DFT results

formula, symmetry, theory, result
Cl5Cs2NbSe, "I4mm, #107", PBEsol, elastic stiffness coefficient c13 8.03 GPa; elastic stiffness coefficient c33 15.67 GPa; elastic stiffness coefficient c44 6.52 GPa; Poisson's ratio (Voigt–Reuss–Hill average) 0.281; v_L (polycrystal) 2.271 km s⁻¹; transverse sound velocity v_t of the polycrystalline aggregate 1.254 km s⁻¹
CGe2Mn2Zr2, "I4/mmm, #139", PBEsol, elastic stiffness coefficient c13 70.06 GPa; elastic stiffness coefficient c33 346.8 GPa; elastic stiffness coefficient c44 74.24 GPa; largest local magnetic moment (spin contribution) 0.941 μB; Poisson's ratio (Voigt–Reuss–Hill average) 0.252; v_L (polycrystal) 6.490 km s⁻¹
HfS6VZr, "P312, #149", rVV10, elastic stiffness coefficient c13 14.27 GPa; elastic stiffness coefficient c33 45.88 GPa; elastic stiffness coefficient c44 10.07 GPa; largest local magnetic moment (spin contribution) 1.055 μB; Poisson's ratio (Voigt–Reuss–Hill average) 0.255
ordered Ba0.5Ca0.5Au, "P4/mmm, #123", PBEsol, elastic stiffness coefficient c13 35.56 GPa; elastic stiffness coefficient c33 81.26 GPa; elastic stiffness coefficient c44 18.54 GPa; Poisson's ratio (Voigt–Reuss–Hill average) 0.316; v_L (polycrystal) 2.856 km s⁻¹; transverse sound velocity v_t of the polycrystalline aggregate 1.483 km s⁻¹